Task: estimate the r2SCAN result for Ta2NbRu [P4/mmm].
Answer: magnitude of CQ(Nb) 49.4 MHz, Nb NQR frequency ν_NQR (highest line) 8.24 MHz, principal EFG component Vzz at the Ru site 9.39 ×10²¹ V/m², EFG asymmetry parameter η at the Ru site 0.00, magnitude of CQ(Ru) 104 MHz and Ru NQR frequency ν_NQR (highest line) 31.3 MHz

Q: What does r2SCAN give for RaPtCm₂O₅ [P4/mbm]?
A: The average Bader charge of Ra is 1.58 e, the average Bader charge of Pt is 0.69 e, the mean net atomic charge of curium from Bader analysis is 2.06 e and the average Bader charge of O is -1.28 e.

Q: What does r2SCAN give for TiIr3B4 [P63/m]?
A: The intensity reflection coefficient at 450 nm is 48 %, the intensity reflection coefficient at 550 nm is 50 %, the intensity reflection coefficient at 633 nm is 52 % and the intensity reflection coefficient at 650 nm is 52 %.

Task: estimate the r2SCAN+rVV10 shifted to the HSE06 gap result for SrSn4Te5 [Immm].
Answer: calculated blueshift of the absorption onset from the bandgap 0.14 eV, E_onset (direct absorption, α = 10/μm) 1.20 eV, coefficient of direct absorption for 589 nm light 100 per μm and theoretical maximum power conversion efficiency of a 0.5 μm thick solar cell from direct absorption 20.8 %

Q: What does r2SCAN give for Mg₂PtO₄ [Imma]?
A: The atomisation energy per atom including spin-orbit effects is 4.86 eV/atom.

Task: estimate the r2SCAN+rVV10 result for LiRaAs [P63/mmc].
Answer: valence-band separation Ev1 − Ev2 0.00 eV

Q: What does r2SCAN + spin-orbit coupling give for LiInSnO₄ [Imma]?
A: The valence-band spin splitting Δv is 0.00 meV, the valence-band spin-splitting coefficient α is 0.00 eV Å, the CB spin splitting is 0.00 meV and the SOC-induced spin-splitting parameter α (conduction band) is 0.00 eV Å.

Task: estimate the r2SCAN+rVV10 shifted to the HSE06 gap result for RhAt₃ [C2/m].
Answer: refractive index at 589 nm for light polarized nearly perpendicular to the ab plane 3.78, refractive index for 589 nm light polarised at an angle of 6° to the a-axis 4.32 and RI at 589 nm (along b) 4.55

Q: What does r2SCAN+rVV10 shifted to the HSE06 gap give for chalcopyrite LiGaTe2 [I-42d]?
A: The long-wavelength index of refraction is 2.60, the ε_inf is 6.76, the n(589 nm) is 2.88, the long-wavelength Δn is 0.025, the birefringence Δn at 589 nm is 0.064 and the E_onset (direct absorption, α = 1/μm) is 2.75 eV.

Task: estimate the r2SCAN result for CoPdPt2 [R-3m].
Answer: intensity reflection coefficient at 450 nm 66 %, intensity reflection coefficient at 550 nm 67 %, intensity reflection coefficient at 633 nm 73 % and intensity reflection coefficient at 650 nm 74 %

Task: estimate the r2SCAN result for Y₆Ir₅ [Immm].
Answer: Im ε_inter at ħω = 3 eV 9.9 and Im ε_inter at ħω = 5 eV 11

Task: estimate the r2SCAN result for LaPdGe [P-6m2].
Answer: average Bader charge of La 1.58 e, average Bader charge of Pd -0.90 e and average Bader charge of Ge -0.67 e